HSE run on As dangling bond with one As, one Ga and one In back-bond near the Al₂O₃/As-terminated In₀.₅Ga₀.₅As(001) interface, 1.4 Å into the In0.5Ga0.5As from interface 2, the lower As-terminated (001) face of In0.5Ga0.5As against Al2O3, total charge +1, reaction: As-H + H on an anion → bare As + H2 (remark: one path at one site in one model; the bonds that change differ from those named; not checked against measurements) finished: energy of the initial state relative to the neutral dangling bond alone, H2 in the gas and a hole at the valence edge of In0.5Ga0.5As = -0.19 eV